DFT results

At the r2SCAN level, cubic cobalt diselenide (Pa$\bar{3}$) (element: H) shows an average binding energy of interstitial H of -0.32 eV and a volume expansion upon H insertion of 25.2 %.

According to r2SCAN, U$_{4}$Co$_{4}$GaAl (P4/m) (element: H) has an average binding energy of interstitial H of 0.20 eV, a volume expansion upon H insertion of 12.8 %, a hydrogen uptake in atoms per formula unit of 4, a decomposition energy after filling with hydrogen (negative if stable) of 187 meV atom⁻¹ and a hydrogen-induced volume expansion per H atom of 5.5 Å³.